First-principles data

compound	space group	functional	nearest neighbours (O–H) [Å]	nearest neighbours (C–H) [Å]	nearest neighbours (C–N) [Å]	nearest neighbours (C–F) [Å]	nearest neighbours (C–C) [Å]	nearest neighbours (O–S) [Å]
C8H7CuF3N4O4S	No. 9	r²SCAN+rVV10	0.97	1.08	1.30	1.33	1.38	1.45